Calculated properties

Compound; Case; Functional; Remark; Ground-state Bader charge of Hf [e]; Bader charge on Hf in the core-hole state, including the charge of the hole [e]
fluorinated monoclinic HfO2(-111), with 18.3 F per nm²; "surface Hf atom (bonded to 4 F and O, and to 2 N of the adsorbate; 0.1 Å below the adsorbate-free surface's top heavy atom) beside intact adsorbed SiH(NMe2)3, coverage 0.76 per nm²"; r2SCAN on r2SCAN+rVV10 geometries; "the surface is metastable, as it has a lower form; a bond of the surface opens"; 2.71; 2.84